According to an independent-particle absorption spectrum (r²SCAN, shifted to HSE06's gap), CaSnSiS4 [Pnma] (gap: HSE06, wavelength: 589, thickness: 500) has a calculated optical absorption edge minus bandgap of 0.19 eV, a refractive index at 589 nm of 2.52 and a Δn(589 nm) of 0.043. At the an independent-particle absorption spectrum (r²SCAN, shifted to HSE06's gap) level, Ba2HgAs2 [Pmmn] (gap: HSE06, wavelength: 1310, thickness: 500) shows a calculated optical absorption edge minus bandgap of 0.36 eV, a spread in the absorption edge across light polarizations of 0.52 eV, an optical absorption coefficient α at 1310 nm of 0.93 per μm, a theoretical maximum solar cell efficiency for a film 500 nm thick of 15.6 %, a refractive index at 1310 nm of 3.71 and a Δn(1310 nm) of 1.516. At the an independent-particle absorption spectrum (r²SCAN, shifted to HSE06's gap) level, Ba₂SrNbO₅(OH) [P1] (gap: HSE06, wavelength: 1064, thickness: 500) shows a calculated optical absorption edge minus bandgap of 0.36 eV, a refractive index at 1064 nm of 1.95 and a Δn(1064 nm) of 0.066. According to r²SCAN, lithium metavanadate [R3c] (gap: own, wavelength: 589, thickness: 500) has a calculated optical absorption edge minus bandgap of 0.29 eV, a spread in the absorption edge across light polarizations of 0.00 eV, an optical absorption coefficient α at 589 nm of 0.00 per μm, a theoretical maximum solar cell efficiency for a film 500 nm thick of 4.0 %, a refractive index at 589 nm of 2.82 and a Δn(589 nm) of 0.500. According to an independent-particle absorption spectrum (r²SCAN, shifted to HSE06's gap), NbOCl2 [Pmn21] (gap: HSE06, wavelength: 589, thickness: 500) has a calculated optical absorption edge minus bandgap of 0.18 eV, a refractive index at 589 nm of 2.39 and a Δn(589 nm) of 0.752. According to an independent-particle absorption spectrum (r²SCAN, shifted to HSE06's gap), BeCN₂ [I4̄m2] (gap: HSE06, wavelength: 589, thickness: 500) has a calculated optical absorption edge minus bandgap of 0.98 eV, a spread in the absorption edge across light polarizations of 0.43 eV, an optical absorption coefficient α at 589 nm of 0.00 per μm and a theoretical maximum solar cell efficiency for a film 500 nm thick of 0.0 %. According to an independent-particle absorption spectrum (r²SCAN, shifted to HSE06's gap), chalcopyrite copper aluminum ditelluride (gap: HSE06, wavelength: 800, thickness: 500) has a calculated optical absorption edge minus bandgap of 0.09 eV, a refractive index at 800 nm of 2.98 and a Δn(800 nm) of 0.007. Experiment gives it a refractive index of 3.3 (chalcopyrite). According to an independent-particle absorption spectrum (r²SCAN+rVV10, shifted to G0W0's gap), Nb₃TeBr₇ [P3m1] has a calculated optical absorption edge minus bandgap of 0.00 eV. According to r²SCAN, cesium hexafluorohafnate [P3̄m1] (gap: own, wavelength: 589, thickness: 500) has a calculated optical absorption edge minus bandgap of 0.18 eV, a calculated Kane energy parameter of the lowest vertical band-to-band transition of 0.64 eV, a spread in the absorption edge across light polarizations of 0.09 eV, an optical absorption coefficient α at 589 nm of 0.00 per μm, a theoretical maximum solar cell efficiency for a film 500 nm thick of 0.0 % and a refractive index at 589 nm of 1.56. According to an independent-particle absorption spectrum (r²SCAN+D4, shifted to HSE06's gap), Cu₂Ga₃Se₄Br₃ [Pm] (gap: HSE06, wavelength: 589, thickness: 500) has a calculated optical absorption edge minus bandgap of 0.15 eV, a spread in the absorption edge across light polarizations of 0.68 eV, an optical absorption coefficient α at 589 nm of 1.34 per μm, a theoretical maximum solar cell efficiency for a film 500 nm thick of 21.4 %, a refractive index at 589 nm of 2.45 and a Δn(589 nm) of 0.266. At the an independent-particle absorption spectrum (PBE+D3, shifted to HSE06's gap) level, antimony selenoiodide [Pnma] (gap: HSE06, wavelength: 589, thickness: 100) shows a calculated optical absorption edge minus bandgap of 0.09 eV, a spread in the absorption edge across light polarizations of 0.23 eV, an optical absorption coefficient α at 589 nm of 2.42 per μm and a theoretical maximum solar cell efficiency for a film 100 nm thick of 17.3 %. According to an independent-particle absorption spectrum (r²SCAN, shifted to HSE06's gap), germanium disulfide [Pnma] (gap: HSE06, wavelength: 589, thickness: 500) has a calculated optical absorption edge minus bandgap of 0.40 eV, a refractive index at 589 nm of 2.43 and a Δn(589 nm) of 0.037. Measurements on GeS2 (amorphous) find a refractive index of 2.2 (at 589 nm).